DFT results

[HSE06 hybrid DFT] MgPt3 (I4/mmm): electronic DOS in a window of about ±0.4 eV centered on the Fermi energy = 0.500 states/eV per atom
[DFT (PBEsol)] HfRu2FeC (P4/mmm), N(i)^×, 30-atom simulation cell: electronic DOS in a window of about ±0.4 eV centered on the Fermi energy = 0.542 states/eV per atom
[rev-vdW-DF2] Mg2Pd9Au (P4/mmm): electronic DOS in a window of about ±0.4 eV centered on the Fermi energy = 0.862 states/eV per atom
[r2SCAN meta-GGA] Co3ZnC (R-3m): electronic DOS in a window of about ±0.4 eV centered on the Fermi energy = 0.726 states/eV per atom, spin polarization around the Fermi energy = -60.07 %, largest local magnetic moment (spin contribution) = 1.521 μ_B
[DFT (PBEsol)] ScPdP (P31m) (remark: doubtful: the average over energy may be far from the value at the Fermi level itself, and can even change the other way): electronic DOS in a window of about ±0.4 eV centered on the Fermi energy = 0.278 states/eV per atom
[HSE06 hybrid DFT] Sc2AsO (R-3m): electronic DOS in a window of about ±0.4 eV centered on the Fermi energy = 0.315 states/eV per atom
[r2SCAN meta-GGA] HfFe2Al (P4/mmm) (remark: doubtful: the run may have ended in a false, metastable or unconverged electronic or spin state): electronic DOS in a window of about ±0.4 eV centered on the Fermi energy = 0.673 states/eV per atom, spin polarization around the Fermi energy = -66.43 %, largest local magnetic moment (spin contribution) = 0.612 μ_B
[r2SCAN meta-GGA] FeCo4NiPd2 (Cm): electronic DOS in a window of about ±0.4 eV centered on the Fermi energy = 0.862 states/eV per atom, spin polarization around the Fermi energy = -68.07 %, largest local magnetic moment (spin contribution) = 3.079 μ_B, alloy formation enthalpy from the Pm parent compounds FeCo4Pd3 and FeCo4Ni3 = 17.81 meV/atom
[HSE06 hybrid DFT] Sn4SiGe5 (Cm), In(Sn) (site 2 of 4), on 1 of 12 sublattice sites: electronic DOS in a window of about ±0.4 eV centered on the Fermi energy = 0.099 states/eV per atom
[DFT (PBEsol)] GdPt2Ge2 (P4/nmm), neutral Pt-on-Ge antisite (5-fold site), 30-atom cell: electronic DOS in a window of about ±0.4 eV centered on the Fermi energy = 0.744 states/eV per atom, spin polarization around the Fermi energy = -34.25 %, net spin magnetic moment per cell = 41.98 μ_B, largest local magnetic moment (spin contribution) = 6.972 μ_B
[HSE06 hybrid DFT] AgBrCl, neutral Ag vacancy in a sheet, 36-atom cell (remark: doubtful: the run may have ended in a false, metastable or unconverged electronic or spin state): electronic DOS in a window of about ±0.4 eV centered on the Fermi energy = 0.573 states/eV per atom
[r2SCAN meta-GGA] Sc4Co3Zn (P4/mmm), Al substituting for Zn, 1 in 4: electronic DOS in a window of about ±0.4 eV centered on the Fermi energy = 0.490 states/eV per atom, spin polarization around the Fermi energy = 16.30 %, largest local magnetic moment (spin contribution) = 1.258 μ_B